We ran HSE06+D3(BJ)//r²SCAN+rVV10 on Al6 cluster adsorbed on clean alpha-Al2O3(0001) (unreacted with the surface) (remark: the same calculation in r2SCAN+rVV10 missed its lab check; the flat form isn't level) and found that its energy of the heaped or upright form less the flat-lying form is -0.69 eV. We ran rev-vdW-DF2 on monolayer MoS2 with an adsorbed Ru_3 cluster (unreacted with the surface) (remark: the same calculation in r2SCAN+rVV10 missed its lab check) and found that its energy of the heaped or upright form less the flat-lying form is 0.68 eV. We ran r²SCAN+rVV10 on a 2-atom W cluster on TiN(111), with a full layer of NH in the places of the next N (unreacted with the surface) (remark: this method missed its lab check; rests on an intact structure that is metastable against reacting with the surface; an idealized termination) and found that its energy of the heaped or upright form less the flat-lying form is 1.12 eV. When 4-atom Pt cluster on the W(110) surface (unreacted with the surface) is calculated with r²SCAN+rVV10 (remark: this method missed its lab check), the energy of the heaped or upright form less the flat-lying form is 2.29 eV. When Pt_2 on clean AlN(10-10) (unreacted with the surface) is calculated with PBEsol (remark: the same calculation in r2SCAN+rVV10 missed its lab check), the energy of the heaped or upright form less the flat-lying form is 1.91 eV. When a 4-atom Cu cluster on Ru(0001), with a full layer of H in fcc hollows (unreacted with the surface) is calculated with r²SCAN+rVV10 (remark: this method missed its lab check; rests on an intact structure that is metastable against reacting with the surface), the energy of the heaped or upright form less the flat-lying form is -0.04 eV. We ran rev-vdW-DF2 on a 6-atom Pt cluster on bare GaN(10-10) (unreacted with the surface) (remark: the same calculation in r2SCAN+rVV10 missed its lab check; a larger cell may hold a lower, longer shape) and found that its energy of the heaped or upright form less the flat-lying form is -0.08 eV. When Rh_4 on clean NiAl(110) (unreacted with the surface) is calculated with r²SCAN+rVV10 (remark: this method missed its lab check; a larger cell may hold a lower, longer shape), the energy of the heaped or upright form less the flat-lying form is 1.64 eV. When a 5-atom Au cluster on Ag(111) (unreacted with the surface) is calculated with PBEsol (remark: the same calculation in r2SCAN+rVV10 missed its lab check; a larger cell may hold a lower, longer shape), the energy of the heaped or upright form less the flat-lying form is 0.36 eV. When Rh_2/graphene (unreacted with the surface) is calculated with rev-vdW-DF2 (remark: the same calculation in r2SCAN+rVV10 missed its lab check), the energy of the heaped or upright form less the flat-lying form is 0.70 eV. When 3-atom Ir cluster supported on α-cristobalite SiO2(101) with a single-silanol density of 4.9 nm⁻² (unreacted with the surface) is calculated with rev-vdW-DF2 (remark: the same calculation in r2SCAN+rVV10 missed its lab check; may include a change of the surface itself; rests on an intact structure that is metastable against reacting with the surface), the energy of the heaped or upright form less the flat-lying form is -0.32 eV. When W6 cluster adsorbed on clean alpha-MoO3(010) (unreacted with the surface) is calculated with HSE06+D3(BJ)//r²SCAN+rVV10 (remark: the same calculation in r2SCAN+rVV10 missed its lab check; an atom lies within the surface; rests on an intact structure that is metastable against reacting with the surface; the program warned about an electronic state; the flat form may be barely stable, or a saddle; the flat form isn't level), the energy of the heaped or upright form less the flat-lying form is -2.80 eV. We ran HSE06+D3(BJ)//r²SCAN+rVV10 on a 6-atom Ru cluster on monolayer WSe2 (unreacted with the surface) (remark: the same calculation in r2SCAN+rVV10 missed its lab check; the program warned about an electronic state; its magnetic state differs between methods) and found that its energy of the heaped or upright form less the flat-lying form is -2.18 eV. When 5-atom Ru cluster on the Pt(111) surface (unreacted with the surface) is calculated with r²SCAN+rVV10 (remark: this method missed its lab check), the energy of the heaped or upright form less the flat-lying form is 0.54 eV. We ran PBEsol on Ir 3-mer on Si(111) with a complete CH3 termination of one CH3 on every top Si atom (unreacted with the surface) (remark: the same calculation in r2SCAN+rVV10 missed its lab check; may include a change of the surface itself; rests on an intact structure that is metastable against reacting with the surface; the flat form may be barely stable, or a saddle) and found that its energy of the heaped or upright form less the flat-lying form is -1.07 eV. We ran rev-vdW-DF2 on Cu_5 on clean rutile TiO2(110) (unreacted with the surface) (remark: the same calculation in r2SCAN+rVV10 missed its lab check; depends on the slab's thickness) and found that its energy of the heaped or upright form less the flat-lying form is 0.58 eV. When a 4-atom Au cluster on Ir(111) (unreacted with the surface) is calculated with RPBE (remark: the same calculation in r2SCAN+rVV10 missed its lab check; a larger cell may hold a lower, longer shape), the energy of the heaped or upright form less the flat-lying form is 0.01 eV. When a 6-atom W cluster on bare CoSi2(111), ending in a Si-Co-Si trilayer (unreacted with the surface) is calculated with RPBE (remark: the same calculation in r2SCAN+rVV10 missed its lab check; rests on an intact structure that is metastable against reacting with the surface; the flat form isn't level), the energy of the heaped or upright form less the flat-lying form is -0.36 eV. We ran r²SCAN+rVV10 on 5-atom Pd cluster on the Cu(100) surface (unreacted with the surface) (remark: this method missed its lab check; a larger cell may hold a lower, longer shape; rests on an intact structure that is metastable against reacting with the surface) and found that its energy of the heaped or upright form less the flat-lying form is 0.97 eV. We ran PBEsol on Pd_3/h-BN monolayer (unreacted with the surface) (remark: the same calculation in r2SCAN+rVV10 missed its lab check) and found that its energy of the heaped or upright form less the flat-lying form is -0.41 eV. We ran r²SCAN+rVV10 on a 5-atom Mo cluster on bare ZrN(100) (unreacted with the surface) (remark: this method missed its lab check) and found that its energy of the heaped or upright form less the flat-lying form is -0.54 eV. When 6-atom Co cluster on the Ti(0001) surface (unreacted with the surface) is calculated with r²SCAN+rVV10 (remark: this method missed its lab check; a larger cell may hold a lower, longer shape; the slab's magnetism may be an artefact; the heaped form may be barely stable, or a saddle; its magnetic state differs between methods), the energy of the heaped or upright form less the flat-lying form is 0.59 eV. We ran rev-vdW-DF2 on a 5-atom Ir cluster on β-Si3N4(10-10) with 4.5 NH2 and 4.5 NH per nm² (unreacted with the surface) (remark: the same calculation in r2SCAN+rVV10 missed its lab check; may include a change of the surface itself; rests on an intact structure that is metastable against reacting with the surface; the flat form isn't level) and found that its energy of the heaped or upright form less the flat-lying form is -0.49 eV. When a supported Ag_4 cluster on bare c-TaN(100) with a distorted substrate (unreacted with the surface) is calculated with PBEsol (remark: the same calculation in r2SCAN+rVV10 missed its lab check; a soft, vacancy-free slab, unlike the real crystal), the energy of the heaped or upright form less the flat-lying form is 0.58 eV.